[HISS] CdInPSe [No. 160]: volume = 26.7 Å³/atom
[HLE16] Sc2GaAlN4 [P4/mmm], -1.2% biaxial strain in the (001) plane: calculated band gap = 0.82 eV